| compound | case | functional | remark | log10 of the rate constant of crossing the barrier in s⁻¹ (from the adsorbed state, 300 °C) | log10 of the rate constant of crossing the barrier in s⁻¹ (from the adsorbed state, 400 °C) |
|---|---|---|---|---|---|
| (101)-oriented alpha-cristobalite SiO2 with a silanol number of 4.9 OH/nm2 (all single silanols) | reaction O-SiH3* + MeOH → O-SiH2(OMe)* + H2 (co-reactant's ligand exchange; following O-H* + SiH3(NiPr2) → O-SiH3* + HNiPr2; the grafted Si is bonded to one O of the surface), 1.63 nm² cell | transition-state theory on HSE06-D3(BJ)//r2SCAN+rVV10 | r2SCAN+rVV10 missed its lab check on barriers; a higher saddle may lie on the way | -1.1 | 0.5 |